First-principles data

PBEsol predicts that SrPtAs (P-6m2) has an intrinsic resistivity at 300 K of 35 μΩ·cm. r²SCAN gives Mg5InSi (P4/mmm) an intrinsic resistivity at 300 K of 11 μΩ·cm. r²SCAN predicts that W2Rh2CuAl3 (P4mm) (same cell size and shape as W2Ag2CuAl3) has an intrinsic resistivity at 300 K of 58 μΩ·cm. PBEsol gives SrPd2Au4 (I4/mmm) an intrinsic resistivity at 300 K of 12 μΩ·cm. PBEsol predicts that ZrNiCuAl (F-43m) has an intrinsic resistivity at 300 K of 39 μΩ·cm. PBEsol predicts that V2GaC (R3m) has an intrinsic resistivity at 300 K of 15 μΩ·cm. PBEsol predicts that BaY3Al8 (P3m1) has an intrinsic resistivity at 300 K of 53 μΩ·cm. PBEsol predicts that BaCa2Mg (P4/mmm) has an intrinsic resistivity at 300 K of 58 μΩ·cm. r²SCAN gives Nb2BP (P63/mmc) an intrinsic resistivity at 300 K of 23 μΩ·cm. r²SCAN gives ZrPt7 (Fm-3m) an intrinsic resistivity at 300 K of 17 μΩ·cm. PBEsol gives PtCd (P4/nmm) an intrinsic resistivity at 300 K of 8 μΩ·cm. r²SCAN gives Ir3Au (Cmmm) (same cell size and shape as Pt3Au) an intrinsic resistivity at 300 K of 32 μΩ·cm. PBEsol predicts that Zr2CuZn6 (P6/mmm) has an intrinsic resistivity at 300 K of 31 μΩ·cm. r²SCAN predicts that VMo3N4 (P-6m2) (+2.4% shear strain between [0001] and [1-100]) has an intrinsic resistivity at 300 K of 30 μΩ·cm. r²SCAN predicts that CaTiGa (P4/nmm) has an intrinsic resistivity at 300 K of 41 μΩ·cm. r²SCAN gives ZnTi2Mo (P4/mmm) an intrinsic resistivity at 300 K of 33 μΩ·cm.